- VMo4 in Fmmm, #69, -3% strain applied along the [100] axis: PBE distance from molybdenum to the furthest atom in its first coordination sphere 3.183 angstrom, mean ε_trans 0.801 %
- WMo in Cmmm, +0.8% biaxial strain in the (100) plane: PBEsol distance from molybdenum to the furthest atom in its first coordination sphere 2.733 angstrom, out-of-plane strain normal to (100) -0.600 %